α-sodium iridate; rVV10; magnetic moment per atom: 0.17 μB/atom
chromium aluminum carbide MAX phase in P63/mmc, no. 194; RPBE; enthalpy of formation: -0.16 eV per atom